Relaxed structures from a DFT study of Be on Ga's site at the Ga core of the 90° Shockley partial in GaSb (F-43m)

They can include metastable forms and reference structures, such as a clean host or a free molecule. Learned potentials proposed many of the starting structures, and made any amorphous part.

The defect in the dipole's cell (BeGa287Sb288, charge -1), relaxed in r2SCAN:
576
Lattice="21.2393 -21.3152 0.0118 23.7565 21.3152 -0.032 0 0 17.3492" pbc="T T T"
Sb 22.118 -18.211 0.036
Ga 24.589 -17.31 0.035
Sb 16.965 -14.652 0.027
Sb 24.479 -14.656 0.021
Ga 19.471 -13.758 0.028
Ga 26.941 -13.722 0.012
Sb 11.881 -11.111 0.03
Sb 19.438 -11.093 0.016
Sb 26.905 -11.085 0.001
Ga 14.402 -10.203 0.005
Ga 21.946 -10.208 0.011
Sb 21.98 -7.548 0.004
Ga 16.981 -6.652 0.002
Ga 24.487 -6.654 -0.003
Ga 31.886 -6.745 0
Ga 9.32 -6.618 0.027
Sb 39.176 -4.05 0.005
Sb 24.606 -3.994 -0.007
Sb 9.242 -3.945 0.035
Ga 4.156 -3.105 0.034
Sb 41.311 -0.465 0.024
Be 15.633 0.723 0.017
Sb 38.333 3.035 0.022
Sb 8.261 3.117 0.007
Sb 22.853 3.104 -0.014
Ga 33.073 3.892 0.041
Ga 25.384 4.007 -0.012
Ga 40.821 3.997 0.014
Sb 33.096 6.589 0.012
Sb 18.048 6.67 -0.015
Sb 25.503 6.666 -0.008
Ga 28.03 7.544 -0.002
Ga 35.63 7.502 0.007
Ga 20.538 7.556 -0.016
Sb 20.565 10.207 -0.009
Sb 28.069 10.211 -0.002
Ga 15.612 11.058 0.004
Ga 23.056 11.105 -0.012
Ga 30.589 11.096 0.013
Sb 15.579 13.688 0.036
Sb 23.022 13.761 -0.01
Sb 30.568 13.771 0.004
Ga 18.037 14.622 -0.01
Ga 25.515 14.653 -0.006
Sb 25.417 17.311 -0.007
Ga 20.385 18.195 -0.001
Ga 34.371 -3.281 0.09
Sb 3.801 -0.448 0.133
Ga 1.253 0.448 0.06
Ga 38.768 0.367 0.079
Ga 8.725 0.458 0.128
Sb 34.796 -0.725 0.412
Ga 11.982 0.728 1.848
Sb 13.229 -3.888 2.035
Sb 30.623 -11.079 2.141
Sb 33.115 -7.654 2.15
Ga 13.167 -6.578 2.113
Ga 15.836 -3.033 2.118
Sb 31.073 -0.498 2.114
Sb 16.208 -0.384 2.071
Ga 18.774 0.438 2.144
Ga 26.27 0.456 2.106
Sb 19.12 3.09 2.14
Sb 26.635 3.103 2.146
Sb 11.802 3.32 2.097
Ga 21.627 3.998 2.149
Ga 14.326 4.079 2.12
Sb 14.342 6.709 2.143
Ga 9.404 7.615 2.104
Sb 18.381 -18.206 2.202
Ga 20.864 -17.301 2.203
Sb 20.748 -14.646 2.191
Sb 28.185 -14.613 2.165
Ga 15.651 -13.807 2.197
Ga 23.237 -13.757 2.187
Sb 15.649 -11.115 2.183
Sb 23.196 -11.101 2.176
Ga 33.128 -10.274 2.151
Ga 10.621 -10.18 2.201
Ga 18.171 -10.214 2.188
Ga 25.683 -10.2 2.174
Sb 25.709 -7.55 2.165
Sb 10.63 -7.481 2.193
Sb 18.21 -7.539 2.186
Ga 35.585 -6.776 2.231
Ga 20.738 -6.66 2.175
Ga 28.202 -6.666 2.154
Sb 5.467 -3.966 2.21
Sb 20.863 -3.997 2.176
Sb 28.299 -4.015 2.153
Ga 30.798 -3.154 2.159
Ga 23.39 -3.094 2.161
Ga 37.99 -3.103 2.175
Ga 7.975 -3.018 2.241
Sb 37.419 -0.525 2.171
Sb 23.716 -0.445 2.153
Ga 42.539 0.455 2.17
Sb 34.303 2.979 2.241
Sb 4.597 3.103 2.193
Ga 36.955 3.829 2.193
Ga 29.212 3.959 2.154
Ga 7.026 4.067 2.151
Sb 36.886 6.546 2.172
Sb 29.296 6.636 2.16
Sb 21.754 6.655 2.153
Ga 31.845 7.49 2.196
Ga 16.835 7.552 2.156
Ga 24.259 7.559 2.157
Sb 16.846 10.186 2.169
Sb 24.303 10.22 2.16
Sb 31.867 10.188 2.179
Ga 19.322 11.092 2.158
Ga 26.811 11.114 2.164
Sb 19.284 13.74 2.158
Sb 26.791 13.779 2.165
Ga 21.761 14.637 2.159
Ga 29.301 14.681 2.174
Sb 21.656 17.286 2.154
Ga 24.124 18.19 2.159
Sb 23.803 20.85 2.176
Sb 35.577 -4.156 2.263
Ga 5.118 0.465 2.277
Sb 7.729 -0.347 2.446
Ga 33.566 0.398 2.43
Sb 12.651 -0.45 4.109
Ga 38.87 0.418 4.18
Sb 19.448 -11.099 4.349
Sb 26.906 -11.113 4.338
Ga 14.391 -10.173 4.341
Ga 21.953 -10.213 4.344
Ga 29.385 -10.233 4.317
Sb 21.988 -7.555 4.336
Sb 29.385 -7.604 4.32
Sb 14.408 -7.477 4.319
Ga 31.885 -6.822 4.314
Ga 24.489 -6.653 4.332
Ga 16.948 -6.603 4.342
Sb 31.898 -4.209 4.307
Sb 24.609 -3.999 4.324
Sb 39.218 -4.04 4.327
Sb 17.03 -3.924 4.339
Ga 12.033 -3.068 4.258
Ga 19.606 -3.086 4.332
Ga 27.115 -3.103 4.32
Sb 27.396 -0.454 4.307
Ga 29.899 0.419 4.273
Ga 15.165 0.476 4.336
Ga 22.476 0.456 4.324
Sb 30.44 3.047 4.344
Sb 15.437 3.125 4.303
Sb 22.85 3.103 4.314
Ga 17.939 3.993 4.315
Ga 25.387 4.003 4.31
Ga 40.839 4 4.332
Ga 10.614 4.195 4.327
Sb 18.033 6.644 4.325
Sb 25.509 6.668 4.319
Sb 10.638 6.802 4.279
Ga 20.524 7.542 4.321
Ga 35.63 7.493 4.341
Ga 13.137 7.595 4.318
Ga 28.037 7.555 4.321
Sb 13.128 10.22 4.322
Sb 20.558 10.193 4.322
Sb 28.083 10.229 4.328
Ga 15.623 11.056 4.342
Ga 23.048 11.096 4.329
Ga 30.608 11.13 4.337
Sb 23.013 13.751 4.329
Sb 30.612 13.819 4.337
Ga 18.056 14.631 4.33
Ga 25.504 14.642 4.332
Sb 25.394 17.297 4.331
Ga 20.432 18.196 4.33
Sb 22.125 -18.207 4.371
Ga 24.596 -17.304 4.374
Sb 16.978 -14.654 4.358
Sb 24.479 -14.654 4.356
Ga 19.481 -13.76 4.358
Ga 26.952 -13.757 4.35
Sb 11.88 -11.119 4.364
Ga 9.378 -6.529 4.373
Sb 9.382 -3.819 4.384
Ga 34.334 -3.298 4.436
Ga 4.121 -3.116 4.367
Sb 3.785 -0.454 4.375
Sb 41.399 -0.465 4.351
Sb 19.911 -0.434 4.363
Ga 1.268 0.455 4.353
Sb 38.347 3.06 4.351
Sb 8.184 3.237 4.364
Ga 33.072 3.862 4.421
Sb 33.096 6.569 4.39
Sb 15.605 13.682 4.363
Ga 8.798 0.678 4.748
Sb 33.948 -0.697 4.865
Ga 11.038 0.678 5.84
Sb 31.276 -0.624 6.263
Ga 30.772 -3.205 6.448
Sb 37.788 -0.473 6.412
Sb 11.814 3.171 6.411
Sb 18.373 -18.207 6.541
Ga 20.86 -17.308 6.543
Sb 20.744 -14.65 6.531
Sb 28.182 -14.601 6.537
Ga 15.702 -13.753 6.522
Ga 23.235 -13.762 6.528
Sb 15.673 -11.08 6.507
Sb 23.193 -11.106 6.516
Sb 30.627 -11.069 6.491
Ga 10.62 -10.184 6.532
Ga 18.19 -10.195 6.51
Ga 25.681 -10.207 6.505
Ga 33.125 -10.239 6.502
Sb 25.706 -7.558 6.5
Sb 33.12 -7.614 6.504
Sb 10.628 -7.486 6.538
Sb 18.223 -7.529 6.495
Ga 35.609 -6.779 6.542
Ga 20.747 -6.655 6.499
Ga 28.199 -6.682 6.49
Ga 13.163 -6.576 6.511
Sb 5.425 -4.01 6.529
Sb 20.868 -3.997 6.484
Sb 28.281 -4.041 6.488
Sb 13.212 -3.884 6.511
Ga 7.913 -3.055 6.539
Ga 23.395 -3.096 6.487
Ga 37.99 -3.139 6.489
Ga 15.804 -3.013 6.541
Sb 23.711 -0.446 6.477
Ga 26.226 0.475 6.47
Ga 42.604 0.464 6.501
Sb 4.581 3.115 6.54
Sb 19.122 3.091 6.493
Sb 26.612 3.117 6.487
Ga 14.296 4.037 6.484
Ga 21.635 3.992 6.484
Ga 29.175 3.995 6.481
Ga 37.052 3.978 6.52
Sb 36.95 6.648 6.512
Sb 14.331 6.676 6.48
Sb 21.753 6.653 6.491
Sb 29.279 6.661 6.497
Ga 16.822 7.539 6.495
Ga 24.26 7.547 6.49
Ga 31.821 7.527 6.523
Ga 9.41 7.618 6.47
Sb 16.846 10.178 6.508
Sb 24.299 10.207 6.496
Sb 31.857 10.212 6.512
Ga 19.328 11.078 6.492
Ga 26.806 11.092 6.499
Sb 19.299 13.722 6.486
Sb 26.774 13.754 6.5
Ga 21.771 14.642 6.503
Ga 29.278 14.646 6.502
Sb 21.673 17.295 6.502
Ga 24.144 18.203 6.509
Sb 23.889 20.87 6.531
Sb 35.589 -4.153 6.576
Ga 4.855 0.454 6.596
Ga 18.662 0.452 6.554
Sb 34.532 3.034 6.59
Ga 7.018 4.079 6.558
Sb 7.334 -0.437 6.65
Sb 16.055 -0.349 6.694
Ga 35.327 0.462 6.794
Sb 11.042 -0.419 8.296
Ga 30.101 0.428 8.492
Sb 39.216 -4.085 8.644
Ga 27.118 -3.089 8.647
Ga 11.705 -3.018 8.579
Sb 20.008 -0.461 8.642
Sb 27.511 -0.45 8.578
Ga 38.92 0.42 8.594
Ga 22.523 0.46 8.64
Sb 30.469 3.074 8.621
Ga 10.673 4.11 8.595
Sb 10.643 6.734 8.62
Ga 13.128 7.577 8.646
Sb 13.126 10.2 8.646
Sb 22.121 -18.207 8.72
Ga 24.587 -17.302 8.717
Sb 16.972 -14.644 8.7
Sb 24.486 -14.646 8.699
Ga 19.479 -13.753 8.698
Ga 26.948 -13.708 8.693
Sb 11.879 -11.104 8.705
Sb 19.441 -11.089 8.686
Sb 26.92 -11.067 8.679
Ga 14.402 -10.204 8.68
Ga 21.949 -10.206 8.682
Ga 29.405 -10.179 8.657
Sb 14.443 -7.524 8.655
Sb 21.982 -7.547 8.672
Sb 29.428 -7.541 8.661
Ga 24.488 -6.651 8.667
Ga 31.927 -6.69 8.668
Ga 9.299 -6.631 8.706
Ga 16.979 -6.649 8.671
Sb 9.209 -3.965 8.716
Sb 17.1 -3.986 8.656
Sb 24.607 -3.993 8.658
Sb 31.971 -4.043 8.656
Ga 4.152 -3.109 8.72
Ga 19.652 -3.108 8.66
Sb 41.42 -0.46 8.669
Sb 8.263 3.113 8.686
Sb 22.854 3.107 8.657
Sb 38.353 3.053 8.688
Sb 15.522 3.241 8.672
Ga 33.081 3.889 8.7
Ga 25.384 4.008 8.659
Ga 40.846 4.009 8.685
Ga 18.001 4.066 8.661
Sb 33.097 6.589 8.678
Sb 18.068 6.697 8.665
Sb 25.5 6.666 8.665
Ga 28.026 7.539 8.672
Ga 35.626 7.513 8.672
Ga 20.553 7.576 8.662
Sb 20.573 10.222 8.667
Sb 28.062 10.205 8.674
Ga 15.616 11.056 8.676
Ga 23.064 11.109 8.667
Ga 30.581 11.088 8.685
Sb 15.591 13.687 8.704
Sb 23.027 13.762 8.672
Sb 30.553 13.759 8.679
Ga 18.061 14.592 8.652
Ga 25.519 14.652 8.675
Sb 25.416 17.308 8.679
Ga 20.415 18.188 8.668
Ga 34.478 -3.261 8.79
Sb 3.809 -0.451 8.829
Ga 8.573 0.434 8.805
Ga 1.281 0.456 8.772
Ga 14.935 0.684 8.984
Sb 35.009 -0.679 9.229
Ga 12.668 0.68 10.044
Sb 37.593 -0.645 10.618
Sb 13.231 -3.859 10.697
Sb 11.882 3.17 10.719
Sb 28.187 -14.616 10.842
Sb 23.197 -11.097 10.85
Sb 30.623 -11.078 10.816
Ga 33.126 -10.273 10.825
Ga 25.685 -10.193 10.848
Sb 33.115 -7.651 10.823
Sb 25.713 -7.542 10.837
Ga 20.739 -6.664 10.843
Ga 28.206 -6.651 10.826
Ga 13.172 -6.552 10.783
Sb 20.867 -4.002 10.838
Sb 28.304 -3.999 10.818
Ga 38.008 -3.255 10.831
Ga 23.394 -3.094 10.826
Ga 30.806 -3.137 10.829
Ga 15.861 -3.046 10.806
Sb 31.077 -0.48 10.757
Sb 23.738 -0.446 10.803
Ga 18.911 0.452 10.84
Ga 26.287 0.458 10.764
Sb 19.154 3.107 10.829
Sb 26.638 3.105 10.817
Ga 36.929 3.844 10.841
Ga 21.651 4.009 10.831
Ga 29.217 3.952 10.825
Ga 7.022 4.06 10.82
Ga 14.292 4.164 10.802
Sb 29.298 6.632 10.831
Sb 36.881 6.559 10.836
Sb 21.764 6.665 10.832
Sb 14.357 6.769 10.832
Ga 9.406 7.614 10.776
Ga 16.854 7.573 10.835
Ga 24.266 7.563 10.836
Sb 16.858 10.202 10.844
Sb 24.305 10.221 10.84
Sb 31.868 10.194 10.85
Ga 19.333 11.103 10.838
Ga 26.812 11.112 10.842
Sb 19.29 13.747 10.841
Sb 26.789 13.775 10.847
Ga 21.766 14.643 10.84
Sb 21.655 17.293 10.841
Ga 24.125 18.196 10.845
Sb 18.386 -18.199 10.88
Ga 20.871 -17.296 10.884
Sb 20.747 -14.641 10.867
Ga 15.651 -13.805 10.867
Ga 23.238 -13.752 10.863
Sb 15.649 -11.114 10.857
Ga 10.622 -10.17 10.875
Ga 18.171 -10.215 10.857
Sb 10.636 -7.47 10.867
Sb 18.212 -7.542 10.854
Ga 35.596 -6.817 10.91
Sb 5.46 -3.976 10.894
Ga 7.964 -3.03 10.932
Sb 16.421 -0.431 10.863
Ga 42.528 0.465 10.867
Sb 34.281 2.997 10.921
Sb 4.593 3.101 10.873
Ga 31.844 7.496 10.862
Ga 29.297 14.674 10.855
Sb 23.801 20.856 10.88
Sb 35.572 -4.197 10.976
Ga 5.093 0.461 10.982
Sb 7.675 -0.367 11.144
Ga 33.565 0.412 11.13
Sb 12.712 -0.372 12.571
Ga 12.085 -2.968 12.921
Ga 38.638 0.429 12.947
Sb 15.451 3.112 12.936
Ga 10.661 4.14 12.9
Sb 10.652 6.761 12.924
Sb 16.963 -14.661 13.033
Sb 24.476 -14.655 13.033
Ga 19.472 -13.766 13.032
Ga 26.951 -13.759 13.022
Sb 11.881 -11.115 13.036
Sb 19.441 -11.103 13.023
Sb 26.902 -11.114 13.012
Ga 14.39 -10.166 13.015
Ga 21.948 -10.216 13.018
Ga 29.381 -10.234 12.99
Sb 21.984 -7.556 13.009
Sb 29.377 -7.605 12.993
Sb 14.412 -7.469 12.987
Ga 31.879 -6.83 12.99
Ga 24.486 -6.652 13.003
Ga 16.96 -6.619 13.019
Ga 9.393 -6.508 13.045
Sb 31.881 -4.216 12.978
Sb 39.198 -4.053 13.044
Sb 24.606 -3.997 12.993
Sb 17.057 -3.948 13.016
Ga 19.631 -3.096 13.005
Ga 27.111 -3.097 12.986
Sb 20.036 -0.453 13.033
Sb 41.227 -0.465 12.964
Sb 27.4 -0.448 12.976
Ga 15.206 0.445 13.021
Ga 29.92 0.404 12.958
Ga 22.564 0.457 13.004
Sb 30.437 3.042 13.022
Sb 22.87 3.109 12.996
Sb 38.308 3.083 13.005
Sb 8.209 3.227 13.021
Ga 17.939 3.993 12.994
Ga 25.401 4.006 12.99
Ga 40.83 3.991 13.005
Sb 18.042 6.646 13
Sb 25.518 6.67 12.997
Ga 20.529 7.547 13
Ga 35.627 7.496 13.015
Ga 13.132 7.605 13.001
Ga 28.046 7.556 12.996
Sb 13.121 10.224 13.003
Sb 20.56 10.199 13.004
Sb 28.091 10.231 13.003
Ga 15.622 11.041 13.02
Ga 23.049 11.1 13.008
Ga 30.616 11.136 13.012
Sb 23.011 13.755 13.012
Sb 30.627 13.827 13.012
Ga 18.048 14.617 13.018
Ga 25.503 14.644 13.012
Sb 25.392 17.301 13.015
Ga 20.4 18.2 13.004
Sb 22.125 -18.207 13.054
Ga 24.597 -17.304 13.05
Sb 9.425 -3.795 13.05
Ga 34.31 -3.293 13.128
Ga 4.122 -3.116 13.051
Sb 3.783 -0.454 13.091
Ga 1.255 0.454 13.066
Ga 33.054 3.89 13.102
Sb 33.089 6.587 13.06
Sb 15.601 13.662 13.052
Ga 8.794 0.663 13.404
Sb 33.822 -0.701 13.532
Ga 11.109 0.746 14.337
Sb 31.233 -0.663 14.986
Ga 30.742 -3.249 15.13
Sb 11.826 3.208 15.053
Ga 14.324 4.014 15.121
Ga 9.417 7.596 15.111
Sb 18.35 -18.211 15.216
Ga 20.846 -17.315 15.216
Sb 20.731 -14.656 15.207
Sb 28.185 -14.607 15.206
Ga 15.696 -13.754 15.201
Ga 23.225 -13.768 15.202
Sb 15.67 -11.08 15.18
Sb 23.183 -11.111 15.191
Sb 30.625 -11.089 15.154
Ga 10.627 -10.178 15.207
Ga 18.19 -10.201 15.189
Ga 25.671 -10.215 15.177
Ga 33.117 -10.248 15.181
Sb 25.693 -7.565 15.174
Sb 33.103 -7.628 15.184
Sb 10.643 -7.476 15.207
Sb 18.226 -7.537 15.176
Ga 35.591 -6.795 15.22
Ga 20.75 -6.659 15.177
Ga 28.185 -6.695 15.164
Ga 13.175 -6.551 15.178
Sb 28.251 -4.052 15.161
Sb 5.444 -4.003 15.203
Sb 20.877 -4.001 15.167
Sb 13.237 -3.854 15.172
Ga 7.944 -3.062 15.201
Ga 23.404 -3.097 15.166
Ga 37.934 -3.138 15.195
Ga 15.845 -3.021 15.212
Sb 37.624 -0.481 15.188
Sb 23.74 -0.449 15.178
Ga 18.77 0.439 15.182
Ga 42.448 0.442 15.171
Ga 26.254 0.47 15.163
Sb 4.597 3.115 15.21
Sb 19.127 3.091 15.168
Sb 26.619 3.115 15.169
Ga 21.637 3.995 15.163
Ga 29.178 3.995 15.162
Ga 37.03 3.971 15.213
Ga 7.036 4.075 15.208
Sb 36.946 6.643 15.184
Sb 14.338 6.66 15.15
Sb 21.759 6.654 15.166
Sb 29.283 6.662 15.174
Ga 16.822 7.538 15.166
Ga 24.266 7.549 15.166
Ga 31.824 7.533 15.205
Sb 16.844 10.175 15.187
Sb 24.303 10.209 15.171
Sb 31.863 10.218 15.189
Ga 19.323 11.082 15.172
Ga 26.811 11.096 15.173
Sb 19.286 13.73 15.181
Sb 26.783 13.759 15.174
Ga 21.756 14.652 15.177
Ga 29.29 14.651 15.175
Sb 21.65 17.308 15.181
Ga 24.123 18.207 15.182
Sb 23.782 20.867 15.189
Sb 35.546 -4.177 15.262
Sb 16.197 -0.372 15.31
Ga 4.913 0.46 15.289
Sb 34.5 3.066 15.259
Sb 7.413 -0.437 15.361
Ga 35.121 0.47 15.471
Sb 11.306 -0.363 16.92
Ga 30.101 0.433 17.211
Ga 10.649 4.138 17.222
Ga 29.391 -10.216 17.323
Sb 29.397 -7.583 17.333
Sb 14.443 -7.521 17.325
Sb 31.904 -4.119 17.332
Sb 17.108 -3.99 17.341
Ga 19.658 -3.106 17.341
Ga 27.117 -3.094 17.334
Ga 11.755 -3.011 17.271
Sb 20.002 -0.459 17.339
Sb 27.518 -0.454 17.28
Ga 22.521 0.456 17.334
Sb 15.469 3.103 17.313
Sb 30.465 3.08 17.306
Ga 17.939 4.033 17.326
Sb 10.642 6.755 17.284
Ga 13.136 7.567 17.31
Sb 13.127 10.191 17.322
